Task: estimate the AM05+U result for CuZnHgBTe4 (space group I-4).
Answer: electron effective mass 0.07 m_0

Q: What does r2SCAN give for Rb2SnH6 (space group P-3m1)?
A: The electron effective mass is 0.40 m_0.

Task: estimate the HSE06 result for Cu2InAlS3Se (space group P1).
Answer: electron effective mass 0.20 m_0

Task: estimate the r2SCAN result for RbNaAsH (space group P3m1).
Answer: electron effective mass 0.25 m_0

Q: What does PBEsol give for the scandium indium nitride ScIn2N3 (space group Imm2)?
A: The electron effective mass is 0.25 m_0.

Q: What does LDA give for Be2Zn3CdSe2S2Te2 (space group P1)?
A: The electron effective mass is 0.14 m_0.

Task: estimate the PBEsol result for ZnB2SiO6 (space group R-3).
Answer: electron effective mass 0.69 m_0

Q: What does mBEEF give for AgInSiSe4 (space group I-4)?
A: The electron effective mass is 0.25 m_0.

Task: estimate the SCAN result for AgBa2ReO6 (space group Fm-3m).
Answer: electron effective mass 3.82 m_0

Task: estimate the SOGGA11 result for the iridium tin sulfide IrSnS (space group P2_1/c).
Answer: electron effective mass 1.61 m_0

Q: What does MVS give for the potassium lutetium aluminum oxide K2LuAlO4 (space group P2/m)?
A: The electron effective mass is 0.45 m_0.

Task: estimate the LDA result for MgCd3S2Se2 (space group Fmm2).
Answer: electron effective mass 0.11 m_0

Q: What does r2SCAN give for Ba4N2HCl (space group R-3m)?
A: The electron effective mass is 0.74 m_0.

Task: estimate the PBEsol result for MgCd3Te2SSe (space group Pm).
Answer: electron effective mass 0.10 m_0

Task: estimate the SCAN+rVV10 result for Tl2PdClBr3 (space group Amm2).
Answer: electron effective mass 0.68 m_0

Task: estimate the PBEsol result for the indium gallium aluminum phosphide In2Ga3AlP6 (space group Pmm2) (remark: doubtful).
Answer: electron effective mass 0.12 m_0

Task: estimate the mTASK result for SiSbSe3 (space group R-3).
Answer: electron effective mass 0.23 m_0

Q: What does r2SCAN+D3(BJ) give for SrLa2Se2F4 (space group I4/mmm)?
A: The electron effective mass is 0.54 m_0.

Task: estimate the LDA (VWN) result for the scandium indium aluminum oxide ScInAl2O6 (space group P-3m1).
Answer: electron effective mass 0.44 m_0

Task: estimate the HSE06 result for ZrGeC2 (space group P3m1) (remark: doubtful).
Answer: electron effective mass 0.30 m_0

Q: What does PBEsol give for LiCu2VSe3S (space group Cm) (remark: doubtful)?
A: The electron effective mass is 2.49 m_0.

Task: estimate the vdW-DF-C09 result for the cadmium mercury zinc selenide Cd2HgZn3Se6 (space group P3m1).
Answer: electron effective mass 0.05 m_0

Q: What does r2SCAN+D3(BJ) give for KHI2 (space group R-3m)?
A: The electron effective mass is 0.60 m_0.

Q: What does v2-sregTM give for the rubidium potassium niobium oxide RbK2Nb3O9 (space group P3m1)?
A: The electron effective mass is 0.87 m_0.

Q: What does PBEsol give for Sn5C4Ge (space group I-4)?
A: The electron effective mass is 0.03 m_0.

Q: What does PBEsol give for CsGaSbH (space group P3m1)?
A: The electron effective mass is 0.06 m_0.

Task: estimate the PBEsol result for Ra2SrCaBr8 (space group C2/m).
Answer: electron effective mass 0.30 m_0

Q: What does TM give for HfZrTaNb5S12 (space group P1)?
A: The electron effective mass is 0.47 m_0.

Task: estimate the LDA result for the sodium magnesium bismuth oxide Na3Mg2BiO6 (space group C2/m).
Answer: electron effective mass 0.40 m_0

Q: What does TASK give for K2Ba2AsP (space group P-4m2) (remark: doubtful)?
A: The electron effective mass is 1.43 m_0.

Task: estimate the r2SCAN result for BeCd3Se2Te2 (space group Cmm2).
Answer: electron effective mass 0.13 m_0

Q: What does r2SCAN give for the indium aluminum gallium sulfide In2AlGaS4 (space group Cm)?
A: The electron effective mass is 0.30 m_0.